tetragonal Al3As2P (space group #119)
functional: revPBE
remark: doubtful
electron effective mass m*: 0.33 mₑ

LaY3Al4O12 (space group Im-3m)
functional: DFT (PBEsol)
electron effective mass m*: 0.47 mₑ

rhombohedral ordered In0.5Ga1.5C3N6 (space group #146)
functional: PBE+D4
electron effective mass m*: 0.94 mₑ

monoclinic ordered In0.4Al0.4Ga0.2As0.8Sb0.2 (space group #8)
functional: r2SCAN meta-GGA
electron effective mass m*: 0.06 mₑ

rhombohedral La4O12SiZr2 (space group #148)
functional: r2SCAN meta-GGA
electron effective mass m*: 2.47 mₑ

monoclinic CGeO2Pt2 (space group #7)
functional: DFT (PBEsol)
electron effective mass m*: 0.40 mₑ

Mg2CdZnO4 (space group P3m1)
functional: PBE+D3(BJ)
electron effective mass m*: 0.25 mₑ

Cs2PdCl6 (space group Fm-3m)
functional: DFT (PBEsol)
electron effective mass m*: 0.86 mₑ

InGaAl2P3As (space group Cm)
functional: DFT (PBE)
remark: doubtful
electron effective mass m*: 0.11 mₑ

tetragonal AgAl2F8Tl (space group #139)
functional: DFT (PBEsol)
electron effective mass m*: 1.53 mₑ

ordered PbSe0.125S0.875, two-dimensional crystal
functional: optB88-vdW
electron effective mass m*: 0.17 mₑ

monoclinic ordered Y2Hf0.5Zr0.5SiO7 (space group #8)
functional: DFT-LDA
electron effective mass m*: 0.49 mₑ